When a freestanding sheet of ZrBrCl [#11] (1 layer) is calculated with HSE06+D3, the cleaving energy is 0.20 J m⁻².
When a sheet of SbVS4 [C2/m] (2 layers) is calculated with r2SCAN+D3(BJ), the cleaving energy is 0.35 J m⁻².
When a freestanding sheet of Ag2TeI6 [#162] (2 layers) is calculated with HSE06+D3, the cleaving energy is 0.14 J m⁻².
We ran r2SCAN+D3(BJ) on a freestanding sheet of Pt3V2Se5Te5 [#8] (2 layers) and found that its cleaving energy is 0.48 J m⁻².
We ran HSE06+D3 on a freestanding sheet of PtSnTi2Se8 [#12] (1 layer) and found that its cleaving energy is 0.27 J m⁻².
We ran r2SCAN+D3(BJ) on a freestanding sheet of Ti2Hf2Se5Te3 [#6] (2 layers) and found that its cleaving energy is 0.37 J m⁻².
When a freestanding sheet of HfS2 (hafnium(IV) sulfide) [#166] (3 layers) is calculated with rVV10, the cleaving energy is 0.37 J m⁻².
When a freestanding sheet of Zr3HfS8 [#10] (2 layers) is calculated with r2SCAN+D3(BJ), the cleaving energy is 0.37 J m⁻².